Simulation summary

HSE06 gives ordered In0.5Ga0.5As0.5Sb0.5 in Pmm2, no. 25 (uniaxial ε_[100] = -4.5%, ε_⊥ = 0) a calculated energy gap of 0.23 eV.